Simulation summary

TiMo3N2 (Imm2)
functional: PBEsol
bulk modulus: 287 GPa

Mo2CuNiAl8 (P4/mmm)
functional: PBEsol
bulk modulus: 114 GPa

WGeSi (Fmm2)
functional: MACE-MPA-0 (machine-learned potential)
bulk modulus: 227 GPa

Na2Zn3Te4 (P-43m)
functional: PBEsol
bulk modulus: 33 GPa

BiSbSeTe2 (R3m)
functional: PET-OMat-S+D3(BJ) (machine-learned potential)
bulk modulus: 44 GPa

CdMg2ZnSe4 (P-42m)
functional: WC
bulk modulus: 50 GPa

In4Ga2AsP5 (Cm)
functional: MACE-MPA-0 (machine-learned potential)
bulk modulus: 69 GPa

Al2InGa3As2N4 (P1)
functional: PET-MAD-S 1.6 (machine-learned potential)
bulk modulus: 131 GPa

Sc3InGa2N6 (Cm)
functional: PBEsol
bulk modulus: 206 GPa

Mo3WSi8 (Immm)
functional: SevenNet-l3i5 (machine-learned potential)
bulk modulus: 206 GPa

TaNbTe8 (P422)
functional: PBE
bulk modulus: 33 GPa

InGa2Bi3 (P3m1)
functional: PBEsol
bulk modulus: 40 GPa

Re2AlB2 (Cmmm)
functional: PET-MAD-S 1.6 (machine-learned potential)
bulk modulus: 318 GPa

GaScO3 (R32)
functional: MACE-MPA-0 (machine-learned potential)
bulk modulus: 177 GPa

Hg2SeS (P-4m2)
functional: LDA
bulk modulus: 62 GPa

Ga2Al2SbAs3 (R3m)
functional: PET-MAD-S 1.6 (machine-learned potential)
remark: doubtful: the cell is unstable against strain in DFT
bulk modulus: 62 GPa

Mg2VBr6 (P-31m)
functional: PBEsol
bulk modulus: 45 GPa

Cs2Pb2Br3Cl3 (Fmmm)
functional: MACE-MPA-0+D3(BJ) (machine-learned potential)
bulk modulus: 22 GPa

Ni3Au2 (R-3m)
functional: SevenNet-0 (machine-learned potential)
bulk modulus: 157 GPa

zinc-blende ZnO
functional: SevenNet-l3i5 (machine-learned potential)
bulk modulus: 136 GPa
experiment: ZnO (P63mc): bulk modulus 139.9 GPa (ultrasonics)

Pt6Ag5Au (I4/mmm)
functional: EAM (force field)
bulk modulus: 158 GPa

Hf2Zr4Ni3Pt3Ge6 (P-4m2)
functional: PET-OMat-S (machine-learned potential)
bulk modulus: 134 GPa

Hf2GeSiO8 (I-4)
functional: PBEsol
bulk modulus: 246 GPa

Co2Ni2CuPd3 (Pmm2)
functional: EAM (force field)
bulk modulus: 156 GPa

Sc2TaNbN4 (P-6m2)
functional: PET-MAD-S 1.6 (machine-learned potential)
bulk modulus: 249 GPa

Bi2BrI5 (Cm)
functional: PBE+D3(BJ)
bulk modulus: 11 GPa

CsKGeF6 (P3m1)
functional: PBEsol
bulk modulus: 15 GPa

zinc-blende BSb
functional: PET-OMAD-S (machine-learned potential)
bulk modulus: 99 GPa

AuCdSn2 (P-3m1)
functional: PET-MAD-S 1.6 (machine-learned potential)
bulk modulus: 56 GPa

AlGa3SbAs3 (R3m)
functional: PET-OMat-S (machine-learned potential)
bulk modulus: 56 GPa

MgCdZnO3 (P3m1)
functional: MACE-MPA-0+D3(BJ) (machine-learned potential)
bulk modulus: 111 GPa

Li3Al2GaO6 (C2/m)
functional: PBEsol
bulk modulus: 191 GPa